Calculations on a Li-on-Pd substitution (Li_{Pd}) in tetragonal CaPd₄Ge₂ (calcium palladium germanide) (P4₂/mnm) (substitution level 1/16) with HSE06 yield a density of states within about 0.4 eV of the Fermi level of 0.365 states/eV per atom.
With r2SCAN, we obtain for the (110) surface of Ba2SrMg (P4/mmm) (12.2 Å film) a mean distance to the nearest neighbour of 3.781 Å, a distance between the film's outermost nuclei of 9.443 Å and a shortest distance between two atoms of 3.602 Å.
Calculations on monoclinic SnNi₂Se₂S (C2/m) with PBEsol yield a computed band gap of 0.00 eV.
Calculations on the (100) surface of Rh4Ni3Ge (I4/mmm) (5.7 Å film) with vdW-DF-C09 yield a density of states within about 0.2 eV of the Fermi level of 1.741 states/eV per atom, a spin polarisation near the Fermi level of -16.72 % and a largest spin moment on one atom of 0.555 μB.
Calculations on neutral antisite Co on the Br sublattice (Co_{Br}) in monoclinic H₄CoO₂Br₂ (C2/m) (calculated in a cell of 27 atoms) with HSE12s yield a computed gap between filled and empty levels of 2.675 eV, a net spin moment of the cell of 11 μB and a largest spin moment on one atom of 2.686 μB.
With WC, we obtain for a (101) slab of tetragonal intermetallic Y₂ScRh₃ (P4/mmm) (9.4 Å slab) a work function of 2.56 eV.
With r2SCAN-L, we obtain for the neutral C self-interstitial (Cᵢ) in trigonal Hf₄Cr₂CN₅ (P3̄m1) (48-site supercell, all Δμ = 0 relative to the elemental phases) (remark: doubtful: it includes the strain energy of another functional's geometry) a formation energy of 3.51 eV.
With r2SCAN+SOC, we obtain for the neutral Cu interstitial (Cuᵢ) in tetragonal Li₂MgGeTe₄ (I4̄) (32-site supercell, all Δμ = 0 relative to the elemental phases) (remark: doubtful: it includes the strain energy of another functional's geometry) a formation energy of 1.14 eV.
Calculations on a (112̄0) slab of trigonal MgBeZnTe₃ (magnesium beryllium zinc telluride) (P3m1) (8.5 Å slab) with HSE06 yield a mean distance to the nearest neighbour of 2.532 Å, a distance between the film's outermost nuclei of 7.237 Å and a shortest distance between two atoms of 2.380 Å.
Calculations on Hg substituting for Au (next to 4 In and 4 Sb) in Au3In3BiSb2 (P3m1) (1 in 12) with r2SCAN yield a lattice constant a of 4.631 Å, a lattice constant c of 12.56 Å, a mean distance from the doped site to its 8 nearest neighbours of 3.050 Å and a change in volume per atom of 1.364 %.
With HSE03, we obtain for Pd substituting for Pt in BaPtGe3 (I4mm) (1 in 5) a density of states within about 0.4 eV of the Fermi level of 0.302 states/eV per atom.
With BEEF-vdW, we obtain for neutral antisite In on the Zn sublattice (In_{Zn}) (site 2 of 2) in tetragonal intermetallic MgRh₄Zn₂In (P4/mmm) (32-site supercell, all Δμ = 0 relative to the elemental phases) a formation energy of -0.17 eV.
With PBEsol, we obtain for a neutral vacant Se site (Va_{Se}) in cubic Sc₄SeS₃ (Pm3̄m) (calculated in a cell of 32 atoms) a density of states within about 0.4 eV of the Fermi level of 0.572 states/eV per atom.
With r2SCAN, we obtain for tetragonal intermetallic Li₄Cd₄TiAg (P4/m) (remark: doubtful: the cell and its end members may not have kept one structure) an energy of mixing from Li2Cd2Ag and Li2Cd2Ti in the P4/m structure of 72.92 meV/atom.
Calculations on a Cr-on-vanadium substitution (Cr_{V}) in cubic intermetallic VMo₃ (Fm3̄m) (substitution level 1/8) with PBEsol+DMFT yield a largest lasting moment of a d shell in the paramagnet of 0.156 μB and a largest instantaneous moment of a d shell of 1.996 μB.
Calculations on rhombohedral Ni₃ZnO₇ (nickel zinc oxide) (R3̄) with DD-RSH-CAM yield a computed band gap of 3.05 eV.